Calculated properties

Q: What does DFT-PBEsol give for boundary diffusion of C in hcp Ru along the (11-23)[1-100] symmetric tilt boundary (remark: the same calculation in r2SCAN missed its lab check)?
A: The segregation energy, E_seg, with respect to the most stable bulk site in Ru (negative for attraction) is -1.28 eV.

Task: estimate the DFT (r2SCAN) result for O diffusion along the coincidence interface of Ru(0001) with N-terminated WC-type TaN(0001) (commensurate 16:13 interface supercell, rotated 13.9°, TaN strained 2.2%/2.2%) (remark: this method missed its lab check; an idealized interface).
Answer: segregation energy, E_seg, with respect to the most stable bulk site in Ru (negative for attraction) -2.10 eV

Task: estimate the DFT-PBEsol result for Si diffusion along the coincidence interface of Ru(0001) with Si-terminated 3C-SiC(111) (matched at 4:3 surface cells, rotated by 30°, SiC strained by 1.4% and 1.4%) (remark: the same calculation in r2SCAN missed its lab check; an idealized interface).
Answer: segregation energy, E_seg, with respect to the most stable bulk site in Ru (negative for attraction) -0.40 eV

Q: What does DFT-PBEsol give for N diffusion along the coincidence interface of Ru(0001) with N-terminated wurtzite AlN(000-1) (commensurate 4:3 interface supercell, rotated 30°, AlN strained 0.5%/0.5%) (remark: the same calculation in r2SCAN missed its lab check; an idealized interface)?
A: The segregation energy, E_seg, with respect to the most stable bulk site in Ru (negative for attraction) is -0.60 eV.